| compound | symmetry | functional | result |
|---|---|---|---|
| ordered Sr₀.₅Ca₂.₅Zn₂ | P4/mmm | r²SCAN | mean Sr Bader volume 35.2 Å³; mean Ca Bader volume 17.8 Å³; mean Zn Bader volume 37.4 Å³ |
| W5Mo | C2/m | r²SCAN | resistivity–mean free path product along the worst axis 9.10 ×10⁻¹⁶ Ω m² |